| Compound | Symmetry | System | Functional | Remark | Result |
|---|---|---|---|---|---|
| (010)-oriented ordered Hf0.5Zr0.375Ti0.125 surface | Pmn21, orthorhombic | 12.6 Å film | r²SCAN+SOC | - | work function φ 3.15 eV |
| InSiS3 | - | freestanding sheet | HSE12 | - | conduction band minimum below the vacuum level 4.16 eV |
| Pd9Cu2Bi | P4/mmm, tetragonal | neutral palladium-site vacancy (site 2 of 4), 24-atom cell, from the pure elements | DFT (PBEsol) | - | formation enthalpy 1.34 eV |
| MnAl12 | Im-3, cubic | manganese-site antimony, 1 in 4 | r2SCAN meta-GGA | - | cell parameter a 7.504 angstrom; mean dopant-site bond length (CN = 12) 2.909 angstrom; relative variation of the volume per atom 3.635 % |
| (11-20)-oriented TiTaNb2C3 surface | R3m, rhombohedral | 6.2 Å film | HSE03 | doubtful: it includes the strain energy of another functional's geometry | surface energy per unit area 3.49 J m⁻² |
| Mg3CdZn3O7 | Cm | neutral Mg vacancy (site 3 of 3), 28-atom cell | r2SCAN meta-GGA | - | net μ_spin per cell 2 μ_B; maximum local spin moment 0.464 μ_B |
| BaCaCuO3 | P-1 | - | r2SCAN meta-GGA | - | cell parameter a 3.923 angstrom; length of lattice vector b 6.768 angstrom; c-axis length 7.146 angstrom |
| Ti2Cr2C3N | R-3m, rhombohedral | neutral carbon-site vacancy (next to 6 Cr), 32-atom cell, from the pure elements | r2SCAN meta-GGA | doubtful: the cells may be in different spin or electronic states, so their differences needn't come from the stated change | formation enthalpy -2.65 eV |